DFT results

urea phase IV (CH4N2O), at 1 GPa by rVV10 (remark: without LO-TO splitting) => top zone-centre optical mode 3478 cm-1
tetragonal Ba2CoNZn [P4/mmm, No. 123] by SevenNet-l3i5 (machine-learned potential) => lowest zone-center optical phonon frequency (negative if imaginary) 44.24 cm-1